Computed values

RPBE on rescaled r2SCAN geometries predicts that Br trapped at a vacancy of Al in TiAlN2 [I41/amd] (Br next to 6 N and 3 Ti and 1 Al, one Ti atom moved from its own site to a site of Al, including the vacancy's formation, Br taken from HBr with release of H2, removed Al referred to the pure element) (remark: not checked against measurements) has a solution energy without ZPE correction of 8.85 eV and a solution energy E$_{sol}$ with r²SCAN ZPE of 8.87 eV.
harmonic transition-state theory on rev-vdW-DF2 predicts that the reaction MoHCp(CO)3* → MoH(cyclo[CCHCHCHCH])(CO)3* + H* on Mo(110) precovered with 11.4 O per nm² (surface cell area 1.75 nm²) (remark: this method missed its lab check on clean surfaces' barriers; the layer has a lower arrangement that the search missed; the barrier may be far too high, as the path may not begin at the reactant's lowest pose; may be too fast, as any rise to the separated fragments isn't counted) has a log10 of the reactive sticking probability at 300 °C, assuming no blocking by the layer of -1.4.
r2SCAN+rVV10 gives the etch step (*O)SiF3 + CF4(g) → *OCF3 + SiF4(g) (CF4 breaking the last Si-O back bond; once the site has reacted with 1 HF) on α-quartz SiO$_2$(0001) slab terminated with 9.7 fluorine atoms per nm² (1.44 nm² surface cell) a Si-F distance at the transition state (a bond that the reaction forms) of 1.65 Å, a O-C distance at the transition state (a bond that the reaction forms) of 2.38 Å, a fluorine–carbon separation in the transition state for the bond that breaks of 2.54 Å and a silicon–oxygen separation in the transition state for the bond that breaks of 1.79 Å.
transition-state theory on r2SCAN+rVV10 predicts that an isolated Ti adatom on the bare InP(110) surface (remark: this method missed its lab check on barriers; the adatom is metastable, as it's lower once it enters or rearranges the surface; it lies within the top layers, so is no ordinary adatom; assumes that the spin changes freely along the path) has a jump rate per path along the easiest diffusion direction at 25 °C of 0.012 s⁻¹, a jump rate per path along the easiest diffusion direction at 100 °C of 12 s⁻¹, a jump rate per path along the easiest diffusion direction at 250 °C of 31000 s⁻¹ and a jump rate per path along the easiest diffusion direction at 400 °C of 2.5e+06 s⁻¹.
binary-encounter-Bethe (BEB) theory on G0W0 levels//ωB97X-D3(BJ) predicts that gaseous Y(OMe)3 (name: trimethoxoyttrium) (remark: not checked against measurements) has a peak total electron-impact ionisation cross-section of 20.0 Å² and a position of the maximum in the electron ionisation cross-section of 80 eV.
transition-state theory on ωB97M-V//r2SCAN+rVV10 predicts that the reaction Ge-H* + BCl3 → Ge-Cl* + BHCl2 (ligand's swap with surface hydrogen) on Ge(100)-2×1 with both atoms of every dimer capped by a single H (1.28 nm² surface cell) (remark: not checked against measurements) has a log₁₀ of the rate of crossing the barrier from the gas, per free site, in s⁻¹, at p = 1 Torr and T = 100 °C of -2.9, a log₁₀ of the rate of crossing the barrier from the gas, per free site, in s⁻¹, at p = 1 Torr and T = 200 °C of -2.0, a log₁₀ of the rate of crossing the barrier from the gas, per free site, in s⁻¹, at p = 1 Torr and T = 300 °C of -1.3, a log₁₀ of the rate of crossing the barrier from the gas, per free site, in s⁻¹, at p = 1 Torr and T = 400 °C of -0.9, a log k (base 10, s⁻¹) referenced to the adsorbed state, T = 100 °C of 5.8 and a log k (base 10, s⁻¹) referenced to the adsorbed state, T = 200 °C of 7.2.
HSE06 ΔSCF on r2SCAN+rVV10 geometries predicts that a surface O atom (bonded to 2 Ta, and to Al of the adsorbate; 2.2 Å below the adsorbate-free surface's top heavy atom) beside the adsorbed product of the step O-H* + O-AlMeCl* → (O)2AlCl* + CH4 (earlier: AlMe2Cl monomer binds at O-H and loses Me as CH4) on amorphous Ta$_2$O$_5$ surface at a coverage of 4.7 OH per nm² (adsorbate coverage of 0.79 per nm²) (remark: its lab check passed, but had no case like this; one small patch, and a learned potential made the glass; the surface is metastable, as it has a lower form; the product may have lower forms) has a binding energy E$_b$ of the oxygen 1s level with respect to the vacuum level of the surface without adsorbates (calibrated to one measured line) of 535.26 eV and a XPS chemical shift of O 1s from the substrate component of -0.05 eV.
r2SCAN+rVV10 gives a bilayer heterojunction with a ZrSe$_2$ top layer and a polar CuBiP$_2$Se$_6$ bottom layer (ZrSe$_2$ on the polar layer's Cu-bearing face, √3×√3 on 1×1 cells twisted by 30°, polar layer strained to fit with its dipole pointing at the interface) (remark: not checked against measurements) a valence band maximum relative to the vacuum above (at 0.50 of the way from Γ to M in the supercell's folded zone) of -5.812 eV, a contribution of layer 1 from the bottom to the valence band maximum of 98 %, a contribution of layer 2 from the bottom to the valence band maximum of 2 %, an E$_C$ − E$_{vac}$,top at M (supercell folded Brillouin zone) of -5.174 eV, a fraction of the CBM state localized on layer 1 from the bottom of 1 % and a fraction of the CBM state localized on layer 2 from the bottom of 99 %.
r2SCAN-D4/SMD//B3LYP-D4 gives aqueous-phase Si–Br bond cleavage by H2O in a Si(SiH$_3$)$_3$–Br cluster representing silicon after halogen etching (associative reaction in pure water with 6 more waters included explicitly) (remark: this method missed its lab check) a free energy of the pre-reaction complex with respect to the isolated reactants at 25 °C of 27.3 kJ mol⁻¹, a Gibbs free energy change for forming the intermediate adduct from the separated reactants at 25 °C of 8.0 kJ mol⁻¹, a ΔG(separated reactants → TS2) for Si–Br bond cleavage with transfer of hydrogen at 25 °C of 5.3 kJ mol⁻¹ and a ΔG(separated reactants → product complex) at 25 °C of -20.1 kJ mol⁻¹.
transition-state theory on r2SCAN+rVV10 gives one HCl molecule in non-crystalline GeSe$_2$ (at the bottleneck in one periodic cell, closest contact 2.13 Å between H of the gas and Se of the glass, opening centred 2.49 Å from the nearest atom of the undisturbed structure) (remark: not checked against measurements; a learned potential made the glass; one of the path's saddles is unconfirmed, so the barrier may be too low; uncertain by an order of magnitude or more; a real film may be far more permeable) a base-10 logarithm of the gas permeability of that cell in mol/(m·s·Pa) at 200 °C in the dilute limit of -21.2 and a base-10 logarithm of the gas permeability of that cell in mol/(m·s·Pa) at 400 °C in the dilute limit of -19.5.
r2SCAN+rVV10 predicts that a freestanding rutile-type SnO$_2$ (P42/mnm) nanosheet with (110) faces and a thickness of 4 cation layers (2×1 in-plane cell, uptake of 4 HF per face per 43 Å²) (remark: not checked against measurements; some molecules are loosely bound and turn easily; sensitive to the arrangement of H; the k-mesh can miss a band edge) has an electron affinity from the bulk CBM, averaged over both surfaces of 7.11 eV.
ωB97X-D3(BJ) gives the transition state of the gas-phase protolysis BCl(OH)2 + H2O → B(OH)3 + HCl (singlet path) a distance between the B and Cl atoms of the bond being broken of 2.37 Å, a Mayer bond order of the breaking B–Cl bond of 0.52, a distance between the H and O atoms of the bond being broken of 1.08 Å, a Mayer bond order of the breaking H–O bond of 0.65, a length of the forming B–O bond of 1.54 Å and a Mayer bond order between the bond-forming B and O atoms of 0.86.
rev-vdW-DF2 predicts that a Cp adlayer on silicon-terminated Mo$_5$Si$_3$(110) (surface cell area 1.68 nm²) (remark: not checked against measurements) has an average formation energy per adsorbed species at 4.2 per square nanometre, relative to CH$_4$ and H$_2$ in the gas phase of 5.48 eV, an average formation energy per adsorbed species at 4.8 per square nanometre, relative to CH$_4$ and H$_2$ in the gas phase of 5.73 eV and an average formation energy per adsorbed species at 6.0 per square nanometre, relative to CH$_4$ and H$_2$ in the gas phase of 6.11 eV.
r2SCAN with HSE06 band edges predicts that Nb on La's site in cubic La2O3 [Ia-3] (on the 24d site with 6 O neighbours at a mean 2.45 Å) (remark: less sure for a partly filled d or f shell; r2SCAN misplaces the host's 4f levels; a charge may not be stable; the host's gap may be too narrow) has a (+2/+1) level relative to the valence band maximum of 3.98 eV, a (+2/+1) level's depth below the conduction band minimum of 0.94 eV, a (+1/0) level relative to the valence band maximum of 4.09 eV, a donor ionization energy (+1/0) of 0.84 eV, a (-1/-2) level relative to the valence band maximum of 4.71 eV and a (-1/-2) level's depth below the conduction band minimum of 0.22 eV.
DFT (PBEsol) gives the band of the Hf-O stretch of OH bonded to Hf (one mode per cell) at the reacting site before the step O-H* + SiCl4 → O-SiCl3* + HCl on hydroxylated ($\bar{1}$11) face of monoclinic-phase HfO$_2$ with singly coordinated OH at 2.3 nm⁻² and bridging OH at 2.3 nm⁻² (cell area 1.3 nm²) (remark: not checked against measurements; less sure, as it couples to atoms that were held) an IR intensity per cell with the field normal to the surface of 22 km/mol.
r2SCAN+rVV10 gives cation-codoped polar orthorhombic ZrO$_2$ containing La (9.38% of cation sites) and V (9.38% of cation sites) (no applied stress, one quasirandom Zr$_{26}$La$_3$V$_3$O$_{64}$ supercell, lowest-energy route found for polarity inversion of 32 f.u., path unconstrained) (remark: not checked against measurements; the polar phase is strongly distorted) a transition-state energy for polarization switching, relative to the initial polar state of 19.3 meV per formula unit.